Q: What does DFT (LDA) give for RuCoAl2 (P21)?
A: The average DOS within approximately ±0.2 eV of the Fermi level is 0.788 states/eV per atom.

Q: What does DFT-PBEsol give for the (100) surface of LaFeGe3 (I4mm) (6.5 Å film)?
A: The average DOS within approximately ±0.2 eV of the Fermi level is 0.800 states/eV per atom, the DOS spin polarization near E_F is -51.08 % and the highest spin moment of any atom is 1.953 μB.

Q: What does DFT-PBE give for the tetragonal MoN (110) surface (I4/mmm, #139) (film 4.0 angstroms in thickness)?
A: The average DOS within approximately ±0.2 eV of the Fermi level is 0.435 states/eV per atom.

Task: estimate the DFT (LDA) result for the (110) surface of B2 CoAl (Pm-3m) (12.1 Å film).
Answer: average DOS within approximately ±0.2 eV of the Fermi level 0.558 states/eV per atom

Q: What does DFT-r2SCAN give for a thin (0001)-oriented layer of SnMn3 (thickness ≈ 8 Å, Fe substituted for the outermost Mn)?
A: The average DOS within approximately ±0.2 eV of the Fermi level is 0.987 states/eV per atom, the DOS spin polarization near E_F is -37.79 % and the highest spin moment of any atom is 2.787 μB.

Task: estimate the DFT-r2SCAN result for the tetragonal NiCoFe2 (110) surface (P4/mmm, #123) (film 6.1 angstroms in thickness) (remark: doubtful: the cells may differ in a second way, such as a distortion that only some of them made, so their differences needn't come from the stated change).
Answer: average DOS within approximately ±0.2 eV of the Fermi level 0.556 states/eV per atom and DOS spin polarization near E_F -42.57 %

Task: estimate the LDA (VWN) result for a (101) film of RuNi (about 8 Å thick ({111} on the underlying cubic axes), with Cu for the outermost Ni).
Answer: average DOS within approximately ±0.2 eV of the Fermi level 1.317 states/eV per atom

Task: estimate the DFT-PBEsol result for the tetragonal Cu2SrSb2 (100) surface (P4/nmm, #129) (film 9.0 angstroms in thickness).
Answer: average DOS within approximately ±0.2 eV of the Fermi level 0.410 states/eV per atom